- Cl-terminated Si(001)-(2×1) except at the reaction site, reaction SiH4(g) → SiH3* + H* (dissociative adsorption) at the two atoms of one dimer (bare Si and bare Si), surface supercell of 2.36 nm²: transition-state theory on HSE06-D3(BJ)//r2SCAN+rVV10 with a CCSD(T) cluster correction (remark: r2SCAN+rVV10 missed its lab check on barriers) log10(k/s⁻¹) from the adsorbed state at 800 °C 10.7, log10(k/s⁻¹) from the adsorbed state at 1000 °C 10.9